Relaxed structures from a DFT study of As on In's site near the interface of HfO2 on In-terminated InAs(001)

They can include metastable forms and reference structures, such as a clean host or a free molecule. Learned potentials proposed many of the starting structures, and made any amorphous part.

A periodic cell (As41H2Hf42In47O95), relaxed in HSE06:
227
Lattice="12.2171 0 0 0 12.2171 0 -0.5656 0.4822 28.2393" pbc="T T T"
O 0.908 0.716 0.04
In 5.894 3.278 0.227
In 12.06 2.723 0.254
In 8.576 6.91 0.409
In 9.284 11.873 0.452
In 2.853 0.082 0.776
In 2.683 6.536 0.811
As 10.611 7.952 1.647
As 7.367 4.912 1.722
As 10.38 1.594 1.849
As 1.182 4.582 1.794
As 7.34 10.787 1.792
As 4.568 1.671 1.93
As 4.497 8.024 1.881
As 1.288 10.672 2.067
In 8.899 3.322 3.237
As 11.982 6.245 3.233
In 2.918 3.214 3.286
In 9.005 9.291 3.259
In 5.995 0.134 3.443
In 11.995 0.128 3.395
In 5.884 6.339 3.377
In 2.889 9.266 3.547
As 1.37 1.69 4.827
As 10.544 4.788 4.767
As 7.494 1.758 4.884
As 4.351 4.785 4.865
As 1.275 7.671 4.922
As 7.479 7.829 4.86
As 10.438 10.837 4.887
As 4.443 10.857 4.978
In 12.088 3.239 6.335
In 2.869 0.187 6.408
In 8.98 0.188 6.417
In 5.903 3.255 6.371
In 9.002 6.303 6.352
In 12.016 9.317 6.378
In 2.85 6.253 6.466
In 5.983 9.328 6.453
As 4.367 1.745 7.921
As 10.557 1.712 7.878
As 7.446 4.792 7.876
As 4.417 7.794 7.932
As 10.508 7.79 7.923
As 1.369 10.819 7.896
As 1.296 4.76 7.978
As 7.497 10.858 7.985
In 9.009 3.262 9.34
In 5.878 0.172 9.404
In -0.175 12.333 9.39
In 2.845 3.248 9.481
In 5.925 6.288 9.467
In 12.01 6.321 9.513
In 2.895 9.31 9.459
In 9.011 9.276 9.504
As 7.466 1.733 10.805
As 1.286 1.677 10.923
As 4.329 4.839 11.006
As 10.418 4.803 10.973
As 1.348 7.844 11.047
As 7.434 7.781 11.048
As 10.661 10.722 10.98
As 4.433 10.821 10.974
In 8.958 12.281 12.177
In 5.998 3.307 12.322
In 11.934 3.206 12.392
In 2.834 12.356 12.383
In 2.808 6.343 12.639
In 8.935 6.281 12.621
In 5.963 9.346 12.6
In -0.011 9.357 12.761
As 4.498 1.681 13.671
As 10.233 1.693 13.733
As 7.718 10.826 13.921
As 1.249 4.611 14.013
As 7.344 4.693 14.132
As 10.586 7.67 14.175
As 4.306 7.957 14.177
As 1.515 11.059 14.236
In 5.994 12.363 15.125
In 3.085 3.174 15.228
In 11.823 0.426 15.305
In 8.536 2.735 15.494
In 11.532 5.553 15.515
In 5.593 6.092 15.491
In 9.4 9.476 15.672
In 3.233 9.727 15.945
O 11.068 10.802 16.032
O 10.098 4.139 16.111
O 3.918 4.908 16.059
O 5.143 10.825 16.221
O 6.679 1.699 16.439
O 2.693 1.73 16.593
O -0.161 1.973 16.794
H 8.212 9.311 16.905
O 9.403 1.726 17.188
O 1.57 9.274 17.304
O 5.621 6.336 17.637
O 10.906 8.355 17.587
O 11.785 5.379 17.685
O 8.434 6.542 17.656
Hf -0.275 10.113 17.732
Hf 10.707 3.232 17.822
O 4.123 9.066 17.806
Hf 1.446 1.695 18.027
Hf 3.865 5.303 18.068
Hf 5.674 10.373 18.178
Hf 5.84 1.825 18.273
O 4.696 3.372 18.308
O 0.787 11.946 18.304
O 2.278 3.933 18.549
Hf 10.236 6.726 18.501
O 7.53 11.403 18.519
O 4.909 12.298 18.493
O 10.112 10.903 18.603
O 2.291 6.55 18.687
Hf 9.074 0.505 18.796
Hf 7.08 6.816 18.991
O 6.91 8.894 18.982
O 9.742 4.592 19.139
Hf 2.572 8.688 19.08
O 0.106 3.096 19.197
O 7.553 2.035 19.265
Hf 0.768 5.168 19.436
O 10.027 2.127 19.64
O 2.607 1.317 19.671
O 0.461 9.615 19.67
Hf 8.633 9.97 19.718
O 2.894 10.602 19.756
O 9.011 7.786 19.86
O 4.351 5.138 20.041
O 11.746 6.859 19.975
O 7.235 5.087 20.078
Hf 3.479 3.233 20.221
O 4.322 7.932 20.188
O 5.332 10.467 20.238
Hf 8.462 3.512 20.316
O 5.051 1.902 20.419
Hf 1.208 11.494 20.403
Hf 4.228 12.139 20.455
O 11.728 12.53 20.589
O 9 11.852 20.728
O 2.134 4.909 20.984
Hf 11.525 2.383 21.105
O 1.823 7.861 21.1
O 10.209 9.539 21.232
Hf -0.073 8.421 21.263
O -0.3 4.541 21.393
Hf 3.449 6.522 21.412
O 6.866 7.318 21.469
Hf 5.6 8.917 21.5
O 7.659 9.776 21.694
O 1.204 2.526 21.842
O 2.629 12.183 21.814
O 5.786 12.355 21.907
O 6.958 3.301 22.023
O 9.711 3.251 21.979
O 8.866 5.867 22.047
Hf 8.861 7.966 22.01
Hf 10.556 11.516 22.084
O 0.38 10.444 22.165
O 3.717 2.909 22.264
Hf 6.891 5.317 22.33
O 4.985 5.625 22.512
Hf 5.499 1.971 22.593
O 11.146 1.176 22.702
O 10.845 7.458 22.652
Hf 10.546 5.101 22.809
O 4.207 8.068 22.777
Hf 1.403 4.471 22.876
Hf 2.309 1.459 23.222
O 5.568 10.108 23.235
Hf 7.129 11.415 23.171
O 2.713 5.894 23.303
O 9.015 12.25 23.413
O 0.067 5.629 23.83
Hf 9.816 1.946 23.991
O 8.591 8.07 23.971
O 10.825 10.623 24.047
O 4.075 1.059 24.086
O 6.689 1.073 24.085
O 11.062 3.518 24.13
O 0.999 0.421 24.341
O 1.871 3.17 24.314
O 6.854 5.35 24.34
Hf 4.503 6.157 24.423
Hf 0.704 10.591 24.38
Hf 4.242 9.258 24.559
O 9.815 5.748 24.679
O 0.368 8.588 24.715
O 2.724 10.584 24.703
Hf 10.576 7.833 24.804
O 8.368 3.027 24.896
O 7.734 10.54 24.969
O 5.741 7.823 25.053
O 3.173 7.653 25.279
O 4.114 4.55 25.408
O 10.626 0.943 25.523
Hf 11.563 4.811 25.717
Hf 7.46 8.581 25.717
Hf 9.593 11.204 25.655
Hf 8.244 4.878 25.888
Hf 6.991 1.826 25.956
O 9.678 9.134 26.038
Hf 3.892 12.259 25.993
Hf 1.329 7.371 26.123
O 5.008 10.438 26.059
O 1.352 5.34 26.19
O 11.516 6.82 26.246
Hf 0.341 0.999 26.289
Hf 2.529 3.675 26.284
O 0.216 11.109 26.326
O 2.414 1.456 26.457
O 0.246 3.119 26.575
O 8.07 6.762 26.623
O 8.211 0.496 26.656
O 5.271 1.246 26.681
O 6.89 3.64 26.975
O 10.013 4.345 26.959
H 2.833 6.696 27.466
O 6.876 8.906 27.648
O 10.078 11.178 27.668
O 0.965 8.442 27.773
O 3.48 11.502 27.859
O 3.386 4.054 27.975
In -0.425 10.024 28.195
In 5.15 10.117 28.216

A periodic cell (As41H2Hf42In47O95), relaxed in HSE06:
227
Lattice="12.2171 0 0 0 12.2171 0 -0.5656 0.4822 28.2393" pbc="T T T"
O 1.028 0.586 0.01
In 5.961 3.254 0.263
In 8.634 6.91 0.414
In 0.19 2.513 0.457
In 9.286 11.842 0.454
In 3.175 5.68 0.615
In 2.894 12.169 0.857
As 7.44 4.893 1.742
As 4.475 7.743 1.748
As 10.431 1.549 1.827
As 10.625 7.996 1.752
As 7.33 10.739 1.772
As 4.602 1.624 1.903
As 1.29 4.423 1.873
As 1.265 10.596 2.107
In 8.978 3.299 3.229
As 11.974 6.301 3.224
In 8.952 9.286 3.308
In 6.029 0.088 3.43
In 11.976 0.077 3.435
In 2.972 3.087 3.365
In 5.944 6.324 3.393
In 2.893 9.055 3.405
As 10.568 4.835 4.766
As 1.367 1.617 4.872
As 7.511 1.746 4.866
As 4.383 4.749 4.864
As 1.192 7.643 4.901
As 7.476 7.809 4.915
As 4.403 10.753 4.867
As 10.407 10.817 4.923
In -0.12 3.235 6.328
In 8.958 0.183 6.436
In 5.916 3.224 6.379
In 2.814 6.186 6.423
In 8.998 6.279 6.386
In 5.939 9.32 6.443
In 11.983 9.307 6.403
In 2.884 12.298 6.384
As 4.365 1.685 7.89
As 10.552 1.711 7.871
As 7.44 4.763 7.894
As 4.368 7.763 7.895
As 10.503 7.765 7.948
As 1.365 10.779 7.91
As 1.293 4.731 7.99
As 7.472 10.834 7.98
In 9.009 3.243 9.357
In 5.894 6.274 9.445
In -0.18 12.323 9.38
In 5.873 12.368 9.411
In 2.856 3.2 9.462
In 12.013 6.3 9.53
In 2.886 9.271 9.47
In 8.992 9.26 9.507
As 7.462 1.711 10.81
As 1.283 1.657 10.918
As 4.318 4.814 10.993
As 10.415 4.788 10.982
As 7.408 7.763 11.036
As 10.651 10.712 10.97
As 4.425 10.797 10.973
As 1.341 7.824 11.065
In 8.952 12.26 12.187
In 5.994 3.296 12.316
In 11.936 3.19 12.393
In 2.831 12.338 12.382
In 2.806 6.319 12.644
In 8.92 6.274 12.615
In 5.96 9.336 12.604
In -0.022 9.353 12.763
As 4.495 1.669 13.666
As 10.227 1.685 13.732
As 7.719 10.805 13.932
As 1.246 4.594 14.016
As 7.338 4.684 14.126
As 10.574 7.663 14.169
As 4.298 7.949 14.175
As 1.506 11.056 14.236
In 6 12.361 15.122
In 3.09 3.166 15.228
In 11.82 0.433 15.312
In 8.536 2.734 15.495
In 11.529 5.55 15.509
In 5.593 6.09 15.484
In 9.414 9.456 15.701
In 3.23 9.729 15.944
O 3.917 4.907 16.048
O 11.069 10.807 16.032
O 10.092 4.142 16.109
O 5.137 10.829 16.218
O 6.681 1.701 16.433
O 2.696 1.728 16.597
O -0.158 1.988 16.793
H 8.207 9.323 16.919
O 9.409 1.732 17.187
O 1.566 9.283 17.303
O 5.617 6.344 17.625
O 8.434 6.552 17.644
O 10.898 8.369 17.571
O 11.784 5.386 17.678
Hf -0.274 10.127 17.735
Hf 10.707 3.243 17.824
O 4.117 9.077 17.805
Hf 1.446 1.706 18.028
Hf 3.857 5.312 18.056
Hf 5.671 10.383 18.177
Hf 5.841 1.837 18.271
O 4.693 3.381 18.299
O 0.785 11.958 18.302
O 2.276 3.943 18.542
Hf 10.236 6.735 18.492
O 7.528 11.412 18.514
O 4.907 12.31 18.49
O 10.111 10.913 18.601
O 2.288 6.561 18.687
Hf 9.072 0.515 18.797
Hf 7.079 6.823 18.979
O 6.903 8.901 18.979
O 9.746 4.607 19.137
Hf 2.567 8.702 19.082
O 0.105 3.111 19.202
O 7.555 2.05 19.26
Hf 0.766 5.181 19.437
O 10.025 2.141 19.641
O 2.602 1.335 19.677
O 0.459 9.627 19.669
Hf 8.63 9.977 19.714
O 9.01 7.795 19.848
O 2.891 10.618 19.758
O 4.346 5.152 20.024
O 11.749 6.876 19.961
O 7.228 5.09 20.056
Hf 3.484 3.249 20.215
O 4.311 7.949 20.185
O 5.328 10.479 20.234
Hf 8.465 3.527 20.316
O 5.053 1.916 20.413
Hf 1.206 11.51 20.406
Hf 4.229 12.153 20.453
O 11.731 12.552 20.587
O 8.996 11.86 20.721
O 2.131 4.91 20.982
Hf 11.524 2.4 21.111
O 1.818 7.874 21.101
O 10.207 9.546 21.229
Hf -0.08 8.431 21.264
O -0.301 4.565 21.405
Hf 3.441 6.53 21.4
O 6.861 7.32 21.45
Hf 5.602 8.925 21.492
O 7.656 9.778 21.682
O 2.631 12.203 21.819
O 1.194 2.547 21.872
O 5.79 12.366 21.9
O 6.964 3.309 22.015
O 9.716 3.262 21.984
O 8.859 5.862 22.034
Hf 8.857 7.964 22.001
Hf 10.55 11.533 22.079
O 0.381 10.462 22.154
O 3.722 2.911 22.262
Hf 6.877 5.327 22.313
O 4.966 5.613 22.481
Hf 5.509 1.977 22.592
O 10.838 7.448 22.634
O 11.137 1.192 22.702
Hf 10.54 5.11 22.828
O 4.23 8.052 22.776
Hf 1.389 4.497 22.886
Hf 2.331 1.483 23.218
O 5.562 10.114 23.225
Hf 7.129 11.417 23.169
O 2.71 5.904 23.292
O 9.006 12.266 23.396
O 0.061 5.626 23.873
Hf 9.801 1.963 23.986
O 8.577 8.086 23.956
O 10.822 10.648 24.027
O 4.091 1.072 24.089
O 6.685 1.066 24.088
O 11.042 3.529 24.163
O 1.011 0.444 24.32
O 1.867 3.205 24.347
O 6.786 5.397 24.314
Hf 4.522 6.183 24.394
Hf 0.704 10.592 24.358
Hf 4.232 9.269 24.558
O 9.789 5.778 24.657
O 0.347 8.596 24.657
O 2.725 10.612 24.702
Hf 10.569 7.831 24.792
O 8.327 3.041 24.868
O 7.741 10.559 24.967
O 5.733 7.845 25.069
O 3.156 7.67 25.229
O 4.101 4.572 25.4
O 10.626 0.959 25.511
Hf 7.462 8.601 25.717
Hf 9.611 11.213 25.651
Hf 11.507 4.807 25.782
Hf 8.222 4.899 25.879
Hf 7 1.822 25.953
O 9.676 9.142 26.02
Hf 3.901 12.271 26
Hf 1.299 7.419 26.129
O 5.012 10.432 26.063
Hf 0.364 1.027 26.225
O 11.497 6.828 26.244
Hf 2.545 3.71 26.264
O 1.333 5.329 26.31
O 0.182 11.161 26.266
O 2.454 1.524 26.427
O 0.2 3.099 26.634
O 8.06 6.785 26.622
O 8.228 0.501 26.661
O 5.282 1.247 26.697
O 9.901 4.416 26.901
O 6.864 3.639 26.962
H 2.889 6.984 27.343
O 0.946 8.6 27.598
O 6.92 8.913 27.666
O 10.085 11.152 27.674
O 3.486 11.473 27.85
O 3.453 4.312 28.011
In -0.361 10.08 28.138
In 5.123 10.023 28.212

A periodic cell (As41H2Hf42In47O95, charge -1, net moment 1 μB), relaxed in HSE06:
227
Lattice="12.2171 0 0 0 12.2171 0 -0.5656 0.4822 28.2393" pbc="T T T"
O 1.048 0.613 0.013
In 5.928 3.294 0.274
In 8.627 6.9 0.416
In 0.169 2.534 0.465
In 9.314 11.927 0.45
In 2.555 6.811 0.906
In 2.922 12.21 0.871
As 10.682 8.064 1.598
As 1.411 4.477 1.733
As 7.446 4.894 1.751
As 7.398 10.79 1.796
As 10.419 1.613 1.862
As 4.569 8.081 1.905
As 4.621 1.637 1.96
As 1.303 10.636 2.133
As 0.318 6.664 2.701
In 9.012 9.264 3.298
In 11.998 0.121 3.429
In 2.958 3.121 3.365
In 9.048 3.4 3.366
In 5.919 6.329 3.359
In 6.08 0.134 3.467
In 2.998 9.319 3.618
As 10.717 4.949 4.683
As 1.347 1.675 4.902
As 7.555 1.771 4.894
As 4.393 4.76 4.866
As 1.312 7.708 4.858
As 7.509 7.774 4.896
As 10.44 10.822 4.912
As 4.519 10.911 5.039
In 11.966 3.281 6.295
In 9.058 6.155 6.315
In 2.862 0.179 6.447
In 8.985 0.176 6.443
In 5.936 3.238 6.384
In 2.819 6.196 6.419
In 11.997 9.267 6.375
In 6.01 9.289 6.465
As 4.379 1.739 7.937
As 10.565 1.688 7.904
As 7.442 4.777 7.909
As 10.483 7.744 7.913
As 4.388 7.761 7.9
As 1.365 10.774 7.896
As 1.277 4.723 7.962
As 7.505 10.835 8.004
In 9.009 3.239 9.349
In -0.168 12.304 9.39
In 5.883 12.372 9.409
In 2.842 3.246 9.471
In 5.903 6.275 9.456
In 12.021 6.31 9.492
In 9.024 9.248 9.501
In 2.897 9.279 9.455
As 7.465 1.715 10.818
As 1.29 1.662 10.918
As 4.321 4.829 11.013
As 10.425 4.795 10.967
As 7.423 7.767 11.04
As 10.662 10.702 10.987
As 4.43 10.801 10.971
As 1.346 7.828 11.053
In 8.962 12.264 12.18
In 5.995 3.297 12.319
In 11.934 3.193 12.381
In 2.835 12.343 12.377
In 2.803 6.33 12.642
In 8.933 6.268 12.607
In 5.962 9.332 12.595
In -0.011 9.346 12.761
As 4.494 1.672 13.67
As 10.231 1.686 13.732
As 7.713 10.816 13.923
As 1.24 4.6 14.012
As 7.341 4.687 14.13
As 10.577 7.664 14.17
As 4.3 7.952 14.178
As 1.513 11.054 14.235
In 5.993 12.361 15.124
In 3.079 3.168 15.222
In 11.825 0.427 15.304
In 8.533 2.73 15.49
In 11.524 5.551 15.511
In 5.59 6.086 15.484
In 9.395 9.474 15.667
In 3.228 9.725 15.942
O 3.913 4.905 16.049
O 11.062 10.804 16.028
O 10.089 4.139 16.108
O 5.139 10.824 16.22
O 6.675 1.697 16.437
O 2.684 1.727 16.59
O -0.168 1.98 16.79
H 8.223 9.312 16.916
O 9.399 1.728 17.187
O 1.563 9.278 17.301
O 5.613 6.339 17.629
O 8.429 6.548 17.647
O 10.903 8.359 17.581
O 11.778 5.383 17.68
Hf -0.282 10.118 17.73
Hf 10.7 3.237 17.82
O 4.115 9.069 17.804
Hf 1.438 1.7 18.024
Hf 3.853 5.305 18.058
Hf 5.666 10.376 18.177
Hf 5.833 1.83 18.272
O 4.686 3.374 18.297
O 0.778 11.953 18.299
O 2.268 3.938 18.541
Hf 10.231 6.732 18.497
O 7.523 11.408 18.517
O 4.903 12.302 18.489
O 10.106 10.908 18.6
O 2.283 6.556 18.684
Hf 9.067 0.509 18.797
Hf 7.074 6.822 18.981
O 6.903 8.899 18.972
O 9.738 4.6 19.134
Hf 2.562 8.695 19.079
O 0.098 3.105 19.195
O 7.548 2.042 19.261
Hf 0.758 5.174 19.436
O 10.02 2.134 19.639
O 2.602 1.326 19.664
O 0.454 9.62 19.664
Hf 8.626 9.974 19.717
O 2.886 10.611 19.747
O 9.006 7.794 19.852
O 4.338 5.142 20.025
O 11.742 6.866 19.967
O 7.228 5.092 20.058
Hf 3.468 3.239 20.219
O 4.309 7.943 20.19
O 5.321 10.468 20.235
Hf 8.457 3.521 20.314
O 5.043 1.909 20.41
Hf 1.201 11.499 20.403
Hf 4.221 12.145 20.451
O 11.729 12.542 20.59
O 8.996 11.859 20.723
O 2.124 4.912 20.979
Hf 11.52 2.398 21.106
O 1.814 7.872 21.097
O 10.201 9.546 21.227
Hf -0.083 8.429 21.263
O -0.307 4.553 21.399
Hf 3.435 6.525 21.404
O 6.857 7.324 21.456
Hf 5.592 8.922 21.502
O 7.649 9.78 21.685
O 1.2 2.534 21.838
O 2.624 12.191 21.806
O 5.787 12.359 21.893
O 6.955 3.308 22.007
O 9.705 3.267 21.977
O 8.855 5.873 22.039
Hf 8.855 7.971 22.011
Hf 10.552 11.528 22.084
O 0.378 10.445 22.153
O 3.714 2.914 22.257
Hf 6.875 5.325 22.311
O 4.966 5.615 22.474
Hf 5.497 1.971 22.585
O 10.839 7.462 22.643
O 11.119 1.196 22.693
Hf 10.535 5.111 22.825
O 4.215 8.056 22.786
Hf 1.389 4.489 22.884
Hf 2.312 1.473 23.221
O 5.557 10.113 23.234
Hf 7.121 11.421 23.174
O 2.706 5.905 23.292
O 9.008 12.251 23.406
O 0.053 5.626 23.852
Hf 9.789 1.962 23.987
O 8.585 8.098 23.964
O 10.827 10.633 24.032
O 4.088 1.056 24.056
O 6.69 1.077 24.072
O 11.03 3.529 24.154
O 0.978 0.416 24.295
O 1.841 3.174 24.31
O 6.78 5.398 24.31
Hf 4.533 6.162 24.399
Hf 0.704 10.58 24.372
Hf 4.241 9.254 24.573
O 9.796 5.786 24.658
O 0.367 8.579 24.692
O 2.728 10.592 24.705
Hf 10.575 7.836 24.808
O 8.322 3.057 24.852
O 7.729 10.565 24.974
O 5.743 7.84 25.067
O 3.176 7.643 25.286
O 4.101 4.559 25.372
O 10.626 0.955 25.497
Hf 9.598 11.226 25.643
Hf 7.462 8.605 25.728
Hf 11.509 4.801 25.77
Hf 6.982 1.846 25.948
Hf 8.221 4.899 25.887
O 9.68 9.156 26.029
Hf 3.89 12.259 25.982
Hf 1.331 7.356 26.126
O 5.02 10.427 26.062
Hf 0.364 1.018 26.234
O 1.331 5.321 26.217
Hf 2.542 3.69 26.272
O 11.508 6.826 26.259
O 0.21 11.138 26.29
O 2.425 1.471 26.352
O 8.217 0.533 26.65
O 0.191 3.096 26.63
O 8.061 6.79 26.616
O 5.276 1.228 26.665
O 9.902 4.416 26.896
O 6.866 3.651 26.963
H 2.697 6.749 27.576
O 10.093 11.233 27.647
O 0.957 8.569 27.676
O 6.925 8.926 27.67
O 3.498 11.5 27.849
O 3.441 3.99 27.944
In -0.402 10.114 28.179
In 5.194 10.131 28.223

A periodic cell (As41H2Hf42In47O95, charge -2), relaxed in HSE06:
227
Lattice="12.2171 0 0 0 12.2171 0 -0.5656 0.4822 28.2393" pbc="T T T"
O 1.07 0.591 0.004
In 5.96 3.28 0.326
In 8.635 6.926 0.397
In 0.234 2.511 0.531
In 9.283 11.95 0.46
In 2.925 12.193 0.906
In 2.405 6.998 0.978
As 10.713 8.024 1.536
As 1.642 4.396 1.585
As 7.485 4.896 1.762
As 7.409 10.765 1.808
As 10.431 1.605 1.873
As 4.577 8.082 1.901
As 4.621 1.626 2.003
As 1.309 10.608 2.155
As 0.311 6.461 2.662
In 5.915 6.311 3.348
In 9.069 9.211 3.258
In 12.003 0.098 3.443
In 2.925 3.107 3.412
In 9.074 3.382 3.395
In 6.095 0.111 3.472
In 3.037 9.314 3.651
As 10.725 4.902 4.754
As 1.368 7.642 4.816
As 1.345 1.635 4.949
As 7.576 1.739 4.904
As 4.411 4.737 4.883
As 7.533 7.748 4.882
As 10.463 10.769 4.915
As 4.553 10.902 5.072
In 11.963 3.235 6.344
In 9.051 6.122 6.335
In 12.059 9.193 6.33
In 9.009 0.133 6.438
In 5.954 3.21 6.385
In 2.85 6.201 6.427
In 2.874 0.145 6.475
In 6.044 9.257 6.464
As 10.57 1.634 7.938
As 7.443 4.748 7.936
As 4.426 7.742 7.924
As 10.505 7.724 7.905
As 1.372 10.728 7.904
As 4.393 1.72 7.95
As 1.302 4.708 7.968
As 7.524 10.809 8.014
In 9.021 3.212 9.357
In -0.149 12.259 9.402
In 5.899 12.35 9.409
In 2.856 3.232 9.476
In -0.18 6.29 9.484
In 5.92 6.255 9.479
In 9.052 9.224 9.498
In 2.919 9.257 9.46
As 7.473 1.694 10.831
As 1.301 1.642 10.92
As 4.328 4.813 11.03
As 10.438 4.779 10.969
As 10.672 10.677 11.007
As 4.443 10.787 10.98
As 1.357 7.811 11.059
As 7.445 7.754 11.051
In 8.973 12.246 12.188
In 6.004 3.283 12.324
In 11.947 3.178 12.377
In 2.849 12.332 12.38
In 2.812 6.319 12.648
In 8.95 6.254 12.609
In 5.978 9.322 12.598
In 0.004 9.329 12.767
As 4.5 1.665 13.679
As 10.236 1.682 13.732
As 7.722 10.805 13.935
As 1.244 4.591 14.015
As 7.345 4.683 14.131
As 10.586 7.656 14.178
As 4.306 7.949 14.18
As 1.519 11.05 14.238
In 6.003 12.357 15.127
In 3.085 3.166 15.225
In 11.83 0.427 15.304
In 8.536 2.731 15.486
In 11.531 5.548 15.511
In 5.595 6.086 15.485
In 9.405 9.463 15.679
In 3.228 9.725 15.94
O 3.914 4.908 16.045
O 11.065 10.806 16.024
O 10.089 4.142 16.105
O 5.139 10.826 16.22
O 6.674 1.697 16.44
O 2.679 1.726 16.591
O -0.172 1.987 16.789
H 8.225 9.313 16.922
O 9.397 1.735 17.184
O 1.556 9.28 17.299
O 5.608 6.347 17.628
O 8.424 6.557 17.642
O 10.897 8.367 17.576
O 11.774 5.39 17.678
Hf -0.283 10.127 17.73
Hf 10.696 3.244 17.82
O 4.108 9.076 17.802
Hf 1.432 1.705 18.024
Hf 3.847 5.312 18.054
Hf 5.657 10.385 18.179
Hf 5.827 1.837 18.272
O 4.681 3.382 18.287
O 0.772 11.959 18.294
O 2.261 3.947 18.534
Hf 10.226 6.74 18.494
O 7.515 11.418 18.511
O 4.894 12.31 18.487
O 10.099 10.916 18.591
O 2.278 6.565 18.68
Hf 9.06 0.517 18.794
Hf 7.071 6.833 18.979
O 6.897 8.91 18.966
O 9.734 4.61 19.129
Hf 2.553 8.704 19.079
O 0.093 3.113 19.192
O 7.542 2.052 19.259
Hf 0.751 5.184 19.437
O 10.014 2.145 19.636
O 2.597 1.337 19.662
O 0.447 9.626 19.662
Hf 8.62 9.982 19.713
O 2.877 10.622 19.743
O 8.999 7.802 19.845
O 4.332 5.148 20.017
O 7.223 5.102 20.049
O 11.736 6.877 19.963
Hf 3.46 3.248 20.217
O 4.303 7.955 20.184
O 5.311 10.478 20.234
Hf 8.45 3.532 20.312
O 5.036 1.919 20.405
Hf 1.192 11.504 20.411
Hf 4.212 12.156 20.451
O 11.727 12.556 20.582
O 8.991 11.867 20.711
O 2.118 4.92 20.973
Hf 11.515 2.411 21.105
O 1.807 7.884 21.088
O 10.194 9.554 21.218
Hf -0.091 8.441 21.269
O -0.313 4.565 21.396
Hf 3.428 6.535 21.396
O 6.851 7.335 21.448
Hf 5.585 8.933 21.504
O 7.642 9.792 21.678
O 1.194 2.542 21.836
O 2.616 12.201 21.804
O 5.778 12.37 21.887
O 6.947 3.32 22
O 9.698 3.282 21.97
O 8.847 5.884 22.034
Hf 8.849 7.981 22.011
O 0.368 10.453 22.143
Hf 10.542 11.542 22.079
O 3.706 2.928 22.252
Hf 6.868 5.336 22.311
O 4.958 5.63 22.461
Hf 5.487 1.981 22.583
O 10.832 7.469 22.637
O 11.104 1.211 22.683
Hf 10.528 5.125 22.829
O 4.202 8.069 22.778
Hf 1.383 4.502 22.883
Hf 2.301 1.483 23.23
O 5.546 10.125 23.231
Hf 7.109 11.437 23.18
O 2.695 5.925 23.276
O 8.993 12.271 23.383
O 0.047 5.632 23.852
O 4.085 1.064 24.043
Hf 9.77 1.981 23.977
O 8.578 8.116 23.957
O 10.809 10.649 24.012
O 6.683 1.092 24.065
O 11.017 3.542 24.154
O 0.956 0.428 24.281
O 1.83 3.186 24.305
O 6.763 5.414 24.302
Hf 4.521 6.178 24.389
Hf 0.68 10.591 24.384
Hf 4.224 9.267 24.574
O 9.791 5.805 24.652
O 0.352 8.587 24.676
O 2.709 10.607 24.709
O 8.304 3.079 24.834
Hf 10.57 7.847 24.813
O 7.723 10.588 24.97
O 5.734 7.857 25.052
O 4.082 4.569 25.335
O 3.168 7.652 25.288
O 10.607 0.977 25.481
Hf 9.596 11.252 25.643
Hf 7.448 8.626 25.72
Hf 11.505 4.807 25.78
Hf 6.969 1.868 25.945
Hf 8.211 4.913 25.888
O 9.675 9.177 26.021
Hf 3.879 12.266 25.987
Hf 1.326 7.374 26.147
O 5.007 10.434 26.056
Hf 0.351 1.04 26.23
O 1.331 5.331 26.219
O 2.411 1.476 26.314
Hf 2.541 3.7 26.271
O 11.505 6.836 26.264
O 0.145 11.162 26.267
O 8.201 0.558 26.647
O 0.172 3.099 26.638
O 8.047 6.81 26.595
O 5.27 1.232 26.654
O 9.883 4.442 26.885
O 6.874 3.661 26.967
O 0.933 8.68 27.611
O 10.066 11.283 27.637
H 2.572 6.828 27.657
O 6.905 8.938 27.652
O 3.495 11.513 27.849
O 3.516 3.937 27.894
In -0.47 10.134 28.191
In 5.185 10.137 28.233
